{"formula": "4H-SiC", "sg": "P63mc", "case": "carbon-site nitrogen next to a vacancy on the silicon sublattice, 4H polytype, charge 0, spin 3/2, on the hexagonal site of C and the quasi-cubic site of Si, about Cs symmetry, nucleus: C with 4 Si at 1.88 to 1.91 Å, 2.92 Å from the atom with the most spin, mean of 2 alike", "xc": "r2SCAN on HSE06 geometries", "remark": "a state with opposed spins is lower; not HSE06's ground state; in a test radical the isotropic part was over 25% off the all-electron value", "isotropic ¹³C hyperfine coupling a [MHz]": 7.89, "axial ¹³C hyperfine coupling b (A∥ = a + 2b) [MHz]": 1.71}